Simulation summary

When the gas-phase ion-pair formation e⁻ + nBuOH → CH3CH2CH2CHOH⁺ + H⁻ + e⁻ (parent molecule: 1-butanol) is calculated with CCSD(T)//ωB97X-D3(BJ) (remark: not checked against measurements), the Eth (thermochemical, 0 K) is 9.78 eV.
We ran HSE06 on r2SCAN geometries on an O atom (bonded to 1 In and 3 Zn; 3.41 Å from the defect) at an O vacancy holding one H (charge +1; as H on metal; the missing O was bonded to 2 Ga and 2 Zn; nearest metals Ga at 1.9 Å, Zn at 2.1 Å, Zn at 2.5 Å, Ga at 3.0 Å and Zn at 3.1 Å) in a-In–Ga–Zn–O with cation ratio In:Ga:Zn = 1:3:6 (remark: such values missed their lab check; a learned potential made the glass; the sign means little, as η is near 1) and found that its NQCC C_Q for ¹⁷O is 2.75 MHz.
We ran PBEsol ΔSCF on r2SCAN+rVV10 geometries on a Si atom (in Cl5Si2; bonded to 3 Cl and Si) of the adsorbed product of the step Si-H* + Si2Cl6 → Si-Si(SiCl3)Cl2* + HCl (SiCl3 = trichlorosilyl) on Si(100)-(2×1) with the dangling bond of every dimer atom saturated by one H (coverage 0.85 per nm²) (remark: its lab check passed, but had no case like this; the product may have lower forms) and found that its Si 2p3/2 core-level binding energy (CLBE, from the surface's pre-adsorption vacuum level, aligned to one measured peak) is 107.27 eV and its XPS chemical shift of Si 2p3/2 from the substrate component is 3.28 eV.
When the aqueous cleavage of the Si-P bond of SiH2(OH)-PH2 (a cluster model of phosphorus-doped silicon) by HF (3 further explicit waters, etchant at 1 mol/L, an alternative to the lowest path found, associative path) is calculated with DLPNO-CCSD(T)/CBS//B3LYP-D4 plus ωB97M-V/SMD solvation (remark: this method missed its lab check), the activation free energy at 25 °C (largest rise from the reactants or any earlier minimum) is 68.4 kJ mol⁻¹.
When the CH3CO* fragmentation step giving CH3* + CO* on an Rh(211) slab is calculated with optB88-vdW//rev-vdW-DF2 (remark: the same calculation in rev-vdW-DF2 missed its lab check), the intrinsic activation energy of the surface step, from the adsorbed reactant is 0.82 eV.
When the reaction Ti* + 4 F* + 4 Sn(acac)2(g) → Ti vacancy + Ti(acac)4(g) + 4 SnF(acac)(g) at a top Ti atom (originally bonded to 4 O and 2 F) on fluorinated anatase TiO2 (101) slab with 10.3 F atoms per square nanometre (1.16 nm² cell) is calculated with rev-vdW-DF2//r2SCAN+rVV10 (remark: r2SCAN+rVV10 missed its lab check on which materials etch), the overall reaction energy per atom removed is 3.53 eV.
We ran r2SCAN on an In substitutional (InAg) in cubic Ag in Fm-3m, no. 225 (108-site supercell) and found that its Bader charge on In is 0.47 e, its minimum In-Ag distance is 2.93 Å, its In off-site displacement is 0.00 Å, its In coordination number (CN) is 12, its defect relaxation volume is 3.2 Å3 and its hydrostatic component of the elastic dipole, Tr(P)/3 is 2.1 eV.
When dissociative electron ionization of gaseous Zn(allyl) to Zn⁺, an allyl radical and 2 electrons is calculated with ωB97M-V//ωB97X-D3(BJ) (remark: not checked against measurements), the Eth (thermochemical, 0 K) is 9.46 eV.